DFT results

trigonal ordered In0.5Ga0.5P in P3m1 was studied in PBE+D3, where its computed E_g (direct) equals 0.490 eV. Experiment gives In0.5Ga0.5P (alloy, F-43m) a band gap of 1.9 eV (298 K, direct, disordered, lattice-matched to GaAs, spectroscopic ellipsometry). tetragonal ordered W0.5Mo0.5O3 in P4mm was studied in PBE, where its computed E_g (direct) equals 0.202 eV. Within HSEsol, tetragonal Pb2TiSnO6 in P4/mmm is found to have a computed E_g (direct) of 3.032 eV. Within HSE06@PBE, WO3 in P4/nmm (-3% biaxial strain in the (001) plane, other dimensions held) is found to have a computed E_g (direct) of 2.248 eV. As measured, unstrained WO3 (P21/c) has a smallest direct gap of 3.5 eV (direct optical gap, photoelectrochemical). ZrF4 in P2/c was studied in r2SCAN+D3(BJ), where its computed E_g (direct) equals 6.223 eV. monoclinic ordered Ge0.5Si2.5N4 in Pm (+1.2% uniaxial strain parallel to [001]) was studied in PBEsol, where its computed E_g (direct) equals 4.070 eV. Within PBE0, trigonal ordered Si0.375Ge0.625 in P3m1 is found to have a computed E_g (direct) of 1.745 eV. Within PBE0@PBE, alpha-MgSO4 (+2.4% uniaxial strain parallel to [010]) is found to have a computed E_g (direct) of 8.514 eV.